formula; space group; case; functional; result
AlGa2Co3; I4/mmm, No. 139; -; PET-OMat-S (machine-learned potential); mean atomic volume 11.8 Å^3/atom
GeCl3F3Si; C2/m, No. 12; external pressure of 1 GPa; HSE06+D3; "largest Si–ligand distance in the first coordination shell 2.006 Å; volumetric strain -11.12 %"
ZnIrF6; P-31c; -; r²SCAN; mean atomic volume 12.3 Å^3/atom
BF2; P2_1/c, No. 14; external pressure of 2 GPa; HSE06+D3; calculated smallest valence-to-conduction band gap at the same k-point 6.903 eV